An N atom (in a molecule with no bond to the surface; bonded to 2 N; accepting an H bond from N) of intact adsorbed benzotriazole on β-Si3N4(0001) with 6.0 NH2 and 6.0 NH per nm² (coverage 0.67 per nm²) was studied in HSE06 ΔSCF on r2SCAN+rVV10 geometries (remark: its lab check passed, but had no case like this), where its core-level N 1s binding energy (from the vacuum level of the adsorbate-free surface, calibrated to one measured line) equals 404.61 eV and its core-level N 1s binding-energy shift (relative to the substrate's own line) equals 4.18 eV.